First-principles data

GGA-PBEsol run on NbIrP in P-62m (remark: doubtful) finished: resistivity at 300 K = 195 μΩ cm